DFT results

- YScPt2 (Fm-3m): r2SCAN+SOC volume 19.4 Å³/atom
- ZrCu2Sn (P63/mmc), neutral V_{Sn}, 32-atom supercell: r²SCAN mean outward shift of the defect site's first shell of neighbours -0.260 Å, largest shift of a host atom 0.268 Å